Simulation summary

compound; symmetry; case; method; EA [eV]
monoclinic HfSn₂S₂Se₄; C2/m, no. 12; two-dimensional structure, 1L; r²SCAN+D3(BJ); 5.52